DFT results

- MgB2O4 in C2/c: Boltzmann equation in r²SCAN off-diagonal fraction κOD/κL at 300 K (BTE, r2SCAN) 2.50 %, lattice thermal conductivity anisotropy ratio κ_max/κ_min at 300 K (BTE, r2SCAN) 2.35, lattice thermal conductivity along the least conductive direction at 300 K (BTE, r2SCAN) 12.96 W/mK, mean ratio of phonon line width to phonon frequency at 300 K (DFT-BTE, r2SCAN) 0.88 %, isotropic average of the lattice thermal conductivity at 300 K at the r2SCAN level 21.03 W/mK
- orthorhombic GaO in #44: G0W0 from r²SCAN (with r²SCAN's spin-orbit coupling added) calculated minimum direct band gap (G0W0+SOC) 3.65 eV, smallest vertical gap minus band gap by single-shot GW including spin-orbit effects 0.02 eV
- Cs6SiS4 in P63mc, wavelength: 633, thickness: 10: DFT (PBEsol) plasma energy (minimum over polarisation directions) 1.12 eV, plasma frequency anisotropy ωp,mid/ωp,max along the principal axes 1, reflectivity at 633 nm 9 %, localised surface plasmon Q factor (−ε1/ε2) for 633 nm light 0.00, CIELAB L* 33, colour coordinate a* 4
- chalcopyrite InCuTe2: Meep, on r²SCAN+rVV10 with the gap of HSE06 ER of the wire-grid polarizer (WGP) at 365 nm 17.6 dB, wire-grid polarizer transmittance at 365 nm 72 %
- α-WSi2: r2SCAN meta-GGA root mean square Fermi velocity 7.77 10⁵ m/s, ħω_p,a 2.62 eV, plasma energy along the b direction 2.62 eV, c-axis plasma frequency 2.95 eV
- MgGeP2 in I-42d: AMSET without the carriers' screening of phonons (r²SCAN's bands fitted to HSE06's, with spin-orbit coupling) hole mobility at 300 K (AMSET) 303 cm²/(V s), AMSET-calculated p-type power factor maximized over carrier concentration at 300 K 9.7 μW/(cm K²), p-type Seebeck coefficient S (10¹⁹ cm⁻³, 300 K, AMSET) 199 μV/K, dimensionless figure of merit at 300 K, optimized over hole concentration, for an assumed phonon thermal conductivity 0.18, hole drift mobility along the second-best axis at T = 300 K from AMSET 200 cm²/(V s), 1/τ_POP (holes, pure crystal, 300 K) 11.8 per ps
- monoclinic CuGeSiP3 in #8: HSE06 hybrid DFT κL along a at 300 K (HSE06, BTE) 23.64 W/mK, HSE06 phonon thermal conductivity in the b direction at 300 K from Boltzmann transport theory 33.13 W/mK, c-axis κl at T = 300 K obtained by solving the BTE at the HSE06 level 20.72 W/mK, phonon mean free path at 50% cumulative lattice thermal conductivity at 300 K (BTE, HSE06) 382.2 nm, HSE06-BTE average κ_lat at 300 K with no isotope scattering 26.72 W/mK, τ_4ph⁻¹/τ_tot⁻¹ for heat-carrying phonons at T = 300 K (HSE06, Boltzmann equation) 7.1 %
- hexagonal GaNb4C3 in #194: r²SCAN+rVV10 bulk modulus K 236 GPa
- orthorhombic Ta3BN2 in #71, temperature: 300: PET-MAD, anharmonic (SCPH), static frequency at 300 K, on a structure that the potential relaxed and DFT didn't static SCPH frequency of the lowest zone-center optical mode at 300 K using an MLIP 98 cm^-1
- orthorhombic P2S3 in #62, (110) face: r²SCAN+rVV10 (remark: perhaps lowered by a distortion) E_surf 0.19 J/m²
- tetragonal Hf4CaN5 in #87: r2SCAN meta-GGA shear modulus of elasticity 175 GPa, elastic modulus (E) 425 GPa
- PdGa in P213, no spin: r2SCAN meta-GGA crystal density 9.91 g/cm^3, cohesive energy 4.13 eV atom⁻¹, density of states at the Fermi level 0.264 per eV per atom